Compound & Symmetry & Case & Functional & Remark & Result \\
\hline
tungsten molybdenum nitride (WMoN2) & R-3m & - & LDA (VWN) & - & density of states N(E) averaged over approximately E_F ± 0.2 eV 0.750 states/eV per atom; average v_F 4.979 10⁵ m/s \\
AgPSe & Pnma & +1.6% biaxial strain in the (001) plane, other dimensions held & r2SCAN & - & average distance from each atom to its closest neighbor 2.303 Å; minimum first-shell distance around P 2.244 Å; longest P bond length in the first coordination shell 2.421 Å \\
Pd-Cu-Ga compound Pd2CuGa & P4/mmm & +1.6% biaxial strain in the (001) plane, other dimensions held & LDA & - & density of states N(E) averaged over approximately E_F ± 0.2 eV 0.194 states/eV per atom; average v_F 5.963 10⁵ m/s \\
Ag-Sn compound Ag2Sn3 & P6_3/mmc & - & PET-OMAD-S (machine-learned potential) & - & E_f 0.0 eV per atom \\
Si2CGe & Pmc2_1 & -1.5% biaxial strain in the (100) plane & PBEsol+SOC & - & density of states N(E) averaged over approximately E_F ± 0.2 eV 0.062 states/eV per atom \\
silver mercury sulfide (AgHgS) & Ima2 & - & SCAN+rVV10 & - & m_h* (harmonic average over directions) 1.079 m0; median of the optical transition energies 3.756 eV \\
CO2 & Pnma & at 4 GPa & rev-vdW-DF2 & doubtful: the pseudopotential, basis or grid may have caused an error & computed energy band gap 6.8 eV \\
L10 NiFe & P4/mmm & +2.25% shear strain between [001] and [110] & EAM (force field) & - & ΔE vs. the undeformed cell 5.398 meV atom⁻¹; shear stress σ_s 7.431 GPa \\